First-principles data

CCSD(T) at the basis limit gives the CO-loss channel of (H₃C)₃Si–OCF an energy barrier of 0.670 eV and a reaction energy of -2.323 eV. OrbMol (a learned potential, on PBE0 structures) gives C2F4 leaving H2FSi-CF2CF3 an energy barrier of 1.863 eV and a reaction energy of 0.005 eV. CCSD(T) at the basis limit predicts that CF2 exchanging with H3Si-OCF3 has an energy barrier of 1.598 eV and a reaction energy of -0.414 eV. CCSD(T) at the basis limit gives the CO₂-loss channel of F₂(HO)Si–OCOF an energy barrier of 0.859 eV and a reaction energy of -1.075 eV. CCSD(T) at the basis limit gives CF2 inserting at F2Si in an F-capped Si2O2 ring an energy barrier of 0.139 eV and a reaction energy of -1.744 eV. OrbMol (a learned potential, on PBE0 structures) gives HF attack on F₂(H₃SiO)Si–OCF₃ an energy barrier of 1.009 eV and a reaction energy of -0.413 eV.